First-principles data

PBEsol+D3(BJ) gives ordered Mg0.25Cd0.25Hg0.5Te (Pm) a formation enthalpy of -0.23 eV/atom.
LDA predicts that Zn4Mg2S2TeSe3 (C2) (remark: doubtful: it includes the strain energy of another functional's geometry) has a formation enthalpy of -0.86 eV/atom.
r2SCAN+SOC predicts that Pt3ZrMg2 (P4/mmm) has a formation enthalpy of -0.92 eV/atom.
r²SCAN predicts that KHSe (R3m) has a formation enthalpy of -0.82 eV/atom. When KHSe (R-3m) is measured, the formation enthalpy is -150 kJ/mol.
LDA predicts that AlP (P-6m2) has a formation enthalpy of -0.19 eV/atom. In experiments on AlP (F-43m), the formation enthalpy is -39.3 kcal/mol (298 K).
N12 gives Sn3Te4 (R-3m) (remark: doubtful: it includes the strain energy of another functional's geometry) a formation enthalpy of -0.21 eV/atom.
PBEsol gives V3MnP2 (I4mm) a formation enthalpy of -0.70 eV/atom.
WC gives Zn3Ca2Sr (P4/mmm) a formation enthalpy of -0.19 eV/atom.
PET-OMat-S (machine-learned potential) gives Heusler Ni2SnMg a formation enthalpy of -0.27 eV/atom.
r²SCAN predicts that HgRb2Se (Fm-3m) has a formation enthalpy of -0.92 eV/atom.
r2SCAN+rVV10 gives AlNiF6 (C2/m) a formation enthalpy of -2.83 eV/atom.
LDA predicts that TiSc2SrO6 (P-3m1) has a formation enthalpy of -3.42 eV/atom.
AM05 gives Pd4GeSi (P4/mmm) a formation enthalpy of -0.57 eV/atom.
PET-OMat-S (machine-learned potential) gives IrCo3Sb4TeSe3 (R3) a formation enthalpy of -0.31 eV/atom.
AM05 gives PdCs2H3Cl (Amm2) a formation enthalpy of -0.74 eV/atom.
LDA gives Ti2Si2O7 (C2/m) (remark: doubtful: it includes the strain energy of another functional's geometry) a formation enthalpy of -3.15 eV/atom.